orthorhombic Zr₄CoCu₃ (Pmm2) by DFT (r2SCAN) => density of states at the Fermi energy 0.63 per eV per atom
triclinic Hf₃Zr₄Fe₂ (P-1) by DFT (r2SCAN) => density of states at the Fermi energy 0.98 per eV per atom
orthorhombic Ca₃Mg₄Ga₄ (Immm) by DFT (r2SCAN) => density of states at the Fermi energy 0.56 per eV per atom
PdAuAl (P-1) by DFT (r2SCAN) => density of states at the Fermi energy 0.27 per eV per atom
Y2Pt4AlSn3 (P-4m2) by DFT (r2SCAN) => density of states at the Fermi energy 0.50 per eV per atom
BiSn2S4 (R-3m) by r2SCAN+rVV10 => density of states at the Fermi energy 0.60 per eV per atom
MgPdGa (P-6m2) by DFT (r2SCAN) => density of states at the Fermi energy 0.26 per eV per atom
orthorhombic In₅Ga (Cmmm) by DFT (r2SCAN) => density of states at the Fermi energy 0.42 per eV per atom